{"compound": "Ni2PdSn4", "space_group": "P1", "method": "r²SCAN", "volume [Å³/atom]": 19}
{"compound": "LaCoC2", "space_group": "Cc", "method": "MACE-MPA-0 (machine-learned potential)", "volume [Å³/atom]": 14}
{"compound": "HfSTe", "space_group": "P2/m", "method": "BEEF-vdW", "volume [Å³/atom]": 29}
{"compound": "SrInAlTe4", "space_group": "P4/nbm", "method": "HSE", "volume [Å³/atom]": 36}